DFT results

crystal; space group; case; functional; work function [eV]
orthorhombic I1 La1 Ni1 Y1(100) slab; No. 62; treated as non-magnetic; r2SCAN+rVV10; 3.76